First-principles data

DFT (PBEsol) run on tetragonal Pt4Si3Sr2Ta (space group P-4m2, #115) finished: volume = 18.6 Å^3/atom
MACE-MPA-0 (machine-learned potential) run on PbZrPI (space group R3m) (remark: doubtful: it relaxed to a cell whose proportions differ from the given one's by over 8%) finished: volume = 32.1 Å^3/atom
DFT (PBEsol) run on monoclinic Bi2CuO6 (space group C2, #5) finished: volume = 13.0 Å^3/atom
DFT (PBEsol) run on tetragonal AgGa2PSe2 (space group I-4m2, #119), +0.5% biaxial strain in the (001) plane finished: volume = 22.9 Å^3/atom
HSEsol run on orthorhombic SbSc2Se (space group Pmmn, #59) finished: volume = 22.5 Å^3/atom
MACE-MPA-0 (machine-learned potential) run on orthorhombic CrNi3 (space group Pmmm, #47) finished: volume = 11.1 Å^3/atom
r2SCAN-L run on tetragonal AuIr3Y4 (space group P4/mmm, #123), at 6 GPa finished: volume = 20.0 Å^3/atom
DFT-LDA run on MoSeTe (space group Cm), -0.5% biaxial strain in the (100) plane finished: volume = 22.2 Å^3/atom